formula, case, theory, remark, C_Q(²H) [MHz], electric-field-gradient (EFG) asymmetry η
In-Ga-O in the amorphous phase (In:Ga at. ratio 2:1), "H atom (neighbours In at 1.78 Å (which has 5 O), In at 1.93 Å (4 O); nearest O at 2.48 and 2.51 Å) at interstitial H (charge -1; as H on metal; nearest metals In at 1.8 Å, In at 1.9 Å, In at 2.9 Å, In at 3.0 Å and Ga at 3.7 Å)", LAK on r²SCAN geometries, "such values missed their lab check, which had only other elements; a learned potential made the glass; usually not the lowest form at this charge", 0.072, 0.30